[DFT-r2SCAN] TiRhAu2 in P4/nmm: mean interband ε″ (800–2500 nm) = 32
[DFT-r2SCAN] TiPd2Au in P4/mmm: mean interband ε″ (800–2500 nm) = 21
[DFT-r2SCAN] scandium trialuminide in I4/mmm: mean interband ε″ (800–2500 nm) = 33
[DFT-r2SCAN] BaCo2B2 in I4/mmm: mean interband ε″ (800–2500 nm) = 16
[DFT-r2SCAN] ScTiZn2 in P4/mmm: mean interband ε″ (800–2500 nm) = 21
[DFT-r2SCAN] CrMnFe in I4mm: mean interband ε″ (800–2500 nm) = 28
[DFT-r2SCAN] LaPdPtSb2 in P4/nmm: mean interband ε″ (800–2500 nm) = 30
[DFT-r2SCAN] Nb4InC3 in P6_3/mmc: mean interband ε″ (800–2500 nm) = 23
[DFT-r2SCAN] YScPt2Ga4 in Amm2: mean interband ε″ (800–2500 nm) = 25
[DFT-r2SCAN] Rh7In3 in C2/m: mean interband ε″ (800–2500 nm) = 65
[DFT-r2SCAN] FeCoAlSi in Pmmm: mean interband ε″ (800–2500 nm) = 18
[DFT-r2SCAN] Zr2FeCo3 in R-3m: mean interband ε″ (800–2500 nm) = 44
[DFT-r2SCAN] MgZr4Ag in P4/mmm: mean interband ε″ (800–2500 nm) = 40
[DFT-r2SCAN] BaAu11Si in C2/m: mean interband ε″ (800–2500 nm) = 52
[DFT-r2SCAN] Pd4CuAu3 in I4/mmm: mean interband ε″ (800–2500 nm) = 28
[DFT-r2SCAN] TaRh2Pt4 in C2/m: mean interband ε″ (800–2500 nm) = 79
[DFT-r2SCAN] Sc3Ru3AlGe2 in P-62m: mean interband ε″ (800–2500 nm) = 19
[DFT-r2SCAN] TaFe2B2 in I4/mmm: mean interband ε″ (800–2500 nm) = 35
[DFT-r2SCAN] Ti2Ni4Zn3 in C2/m: mean interband ε″ (800–2500 nm) = 39
[DFT-r2SCAN] Ta5Al3 in Cmmm: mean interband ε″ (800–2500 nm) = 40
[DFT-r2SCAN] Pd2TiSb in P4/mmm: mean interband ε″ (800–2500 nm) = 36
[DFT-r2SCAN] purple gold (AuAl2): mean interband ε″ (800–2500 nm) = 8.8
[DFT-r2SCAN] Sc4IrAl3 in Pmmm: mean interband ε″ (800–2500 nm) = 26
[DFT-r2SCAN] Rh2GaB2 in I4/mmm: mean interband ε″ (800–2500 nm) = 23
[DFT-r2SCAN] Zr2Ti2SbAs in I4mm: mean interband ε″ (800–2500 nm) = 31
[DFT-r2SCAN] VRu2Rh in P4/mmm: mean interband ε″ (800–2500 nm) = 65
[r2SCAN+rVV10] Sc4Bi2SbAs in P2/m: mean interband ε″ (800–2500 nm) = 13
[DFT-r2SCAN] SrAu3Be in P4/nmm: mean interband ε″ (800–2500 nm) = 21
[DFT-r2SCAN] SnAs3 in R-3m: mean interband ε″ (800–2500 nm) = 19
[DFT-r2SCAN] FeNi3 in Pmmn: mean interband ε″ (800–2500 nm) = 30
[DFT-r2SCAN] Ba2Mg3AlGe4 in P-4m2: mean interband ε″ (800–2500 nm) = 8.4
[DFT-r2SCAN] Au8Al2Ge in C2/m: mean interband ε″ (800–2500 nm) = 70